First-principles data

The band of the symmetric C-H stretch of CH3 bonded to Si (one mode per cell) at the reacting site after the step SiHMe3 → SiMe3* + H* on Ru(0001) (clean) (1.0 nm² cell) was studied in PBEsol (remark: not checked against measurements; the product may have lower forms), where its surface-normal component of the infrared intensity per cell equals 6.5 km/mol.